First-principles data

Q: What does r2SCAN give for Sn4PbZnNa2 (space group P1, #1)?
A: The G is 18 GPa and the Young modulus is 47 GPa.